crystal, space group, system, method, result
one Fe atom on free-standing graphene with a six-atom hole (one ring) whose 6 rim atoms each carry one F, -, where it lands, r²SCAN+rVV10, "net Bader charge of Fe 0.47 e; Hirshfeld atomic spin moment, Fe 3.95 μB; total magnetic moment 4 μB; minimum Fe–C separation 2.02 angstrom"
"Fe/1T-HfS₂ monolayer with one upper-face S monovacancy (one Fe atom, no substrate)", -, landing site for approach from below, r²SCAN+rVV10, "net Bader charge of Fe 0.31 e; Hirshfeld atomic spin moment, Fe 2.29 μB; total magnetic moment 2 μB; minimum Fe–S separation 2.20 angstrom; minimum Fe–Hf separation 2.73 angstrom"
one Fe atom on free-standing monolayer 1H-MoSe2 with two neighbouring empty Se columns, -, where it lands, r²SCAN+rVV10, "net Bader charge of Fe 0.42 e; Hirshfeld atomic spin moment, Fe 2.73 μB; total magnetic moment 2 μB; minimum Fe–Mo separation 2.42 angstrom; minimum Fe–Se separation 2.46 angstrom"
"one Fe atom on a free-standing 1H-MoS₂ sheet with a MoS3 vacancy complex cut from the top side, three S neighbours of the missing Mo being absent", -, adsorbed from above, r²SCAN+rVV10, "net Bader charge of Fe 0.70 e; Hirshfeld atomic spin moment, Fe 2.71 μB; total magnetic moment 2 μB; minimum Fe–S separation 2.21 angstrom; minimum Fe–Mo separation 3.01 angstrom"
one Fe atom on free-standing monolayer 1H-WS2 with two neighbouring empty S columns, -, where it lands, r²SCAN+rVV10, "net Bader charge of Fe 0.40 e; Hirshfeld atomic spin moment, Fe 3.12 μB; total magnetic moment 4 μB; minimum Fe–W separation 2.48 angstrom; minimum Fe–S separation 2.50 angstrom"
NiAl, Pm3̄m, "vacancy-mediated Fe diffusion, substitutional on the Al site, paired with V_Al", DFT (r2SCAN), Bader charge of Fe in the lowest-energy configuration 0.40 e; μ(Fe) in the lowest-energy state 3.03 μB; ΔV_rel (ground state) -7.0 Å3; nearest iron-nickel separation in the lowest-energy state 2.41 angstrom; nearest iron-aluminum separation in the lowest-energy state 2.85 angstrom
ZnO, P6₃mc, "Zn-site Fe at the (112̄0) prism-plane stacking fault, displacement vector 1/2[11̄01], charge state +1", DFT (r2SCAN), "Bader charge of Fe at the site nearest the fault plane 1.73 e; d_min(Fe–X) at the site nearest the fault plane, X = any neighboring atom 1.887 angstrom; Q_Bader(Fe), far from the fault 1.74 e; distance between Fe and its closest neighboring atom, far from the fault 1.9 angstrom"